1. amorphous Ga-Zn mixed oxide with a molar Ga-to-Zn ratio of 1:1, O atom (bonded to 1 Ga and 2 Zn; 3.04 Å from the defect) at an O vacancy holding one H (charge -1; as H on metal; the missing O was bonded to 2 Ga and 1 Zn; nearest metals Zn at 1.7 Å, Ga at 1.7 Å, Ga at 2.1 Å, Zn at 3.4 Å and Ga at 3.5 Å): r2SCAN (remark: such values missed their lab check; a learned potential made the glass; metals trap two of the electrons) quadrupole coupling C_Q of ¹⁷O 3.81 MHz, field-gradient asymmetry η 0.61
2. the reaction Zr(CH3O)(MeCp)2* → Zr(MeCp)2* + CH3O* on Al-terminated D023-ZrAl3(110): harmonic transition-state theory on optB88-vdW//rev-vdW-DF2 (remark: the same calculation in rev-vdW-DF2 missed its lab check on barriers; the barrier may be far too high, as the path may not begin at the reactant's lowest pose) log10 of the forward rate constant in s⁻¹ (200 °C) 0.0, log10 of the forward rate constant in s⁻¹ (300 °C) 2.4, log10 of the forward rate constant in s⁻¹ (400 °C) 4.1, log10 of the backward rate constant in s⁻¹ (300 °C, per site at unit coverages) 3.4